Si3C4 (Pna21) by r²SCAN -> volume 15.2 Å³/atom
Tl4Al3Si3O12F (P-43n) by r²SCAN -> formation energy per atom -2.62 eV atom⁻¹